First-principles data

- TaPd2 (space group I4/mmm), (0 0 1) surface plane, 12.5 Å thick layer: r2SCAN+SOC WF 5.1 eV
- Y6Au4AlGa (space group I4/mmm): HSE06 hybrid DFT enthalpy of formation -0.8 eV per atom
- Cd2SnO4 (space group Pbam), Se substituting for O (5-fold site), 1 in 16: HSE12 computed max. energy gap near EF 1.728 eV, computed HOMO-LUMO gap 1.728 eV
- MgAgCl3 (space group P-31m), aluminum-for-magnesium substitution (Al_Mg), sublattice concentration 1/6: HSE06 hybrid DFT computed max. energy gap near EF 4.183 eV, computed HOMO-LUMO gap 0.000 eV
- AgIn5Te8 (space group P-42m), chlorine-for-tellurium substitution (Cl_Te) (next to 3 In), sublattice concentration 1/16: r2SCAN meta-GGA lattice constant a 6.275 Å, length of lattice vector c 12.76 Å, mean dopant–neighbour distance over the 3 closest atoms 2.811 Å, relative change in volume per atom -0.322 %
- In13ReSe14 (space group R3): r2SCAN+rVV10 lattice constant a 10.59 Å, length of lattice vector c 25.17 Å
- TiPd4 (space group I4/m), (0 0 1) surface plane, 7.7 Å thick layer: mBEEF (remark: doubtful: it includes the strain energy of another functional's geometry) γ_surf 1.6 J/m^2
- VW5Mo6 (space group Immm), (0 0 1) surface plane, 13.3 Å thick layer: r2SCAN meta-GGA γ_surf 3.2 J/m^2
- Ti5CN4 (space group I4/mmm), (1 1 0) surface plane, 6.3 Å thick layer: r2SCAN+rVV10 WF 3.0 eV
- GeSSe (space group Pmm2), nanosheet, 1-layer slab: optB88-vdW energy of cleavage 0.4 J/m^2
- Ti2Nb2CN3 (space group P4mm): HSE06 hybrid DFT computed bandgap 0.0 eV
- HfZr3N (space group Pm-3m), neutral hafnium vacancy (V_Hf), 40-atom simulation cell: HSE06 hybrid DFT electronic density of states near the Fermi level (within about 0.4 eV) 0.636 states/eV per atom
- Cs2CaCdI6 (space group P-3m1), (10-10) surface plane, 14.3 Å thick layer: HSE06 hybrid DFT computed bandgap 3.6 eV
- BaLaAl2Ge2 (space group P-3m1), neutral Al vacancy, 54-atom cell, from the pure elements: r2SCAN meta-GGA ΔEf 0.6 eV
- Ra2AuO3 (space group Immm), (100) surface, 7.7 Å film: HSE06 hybrid DFT electronic density of states near the Fermi level (within about 0.2 eV) 0.215 states/eV per atom
- AlGeP (space group P3m1), (11-20) surface plane, 3.9 Å thick layer: r2SCAN meta-GGA γ_surf 0.9 J/m^2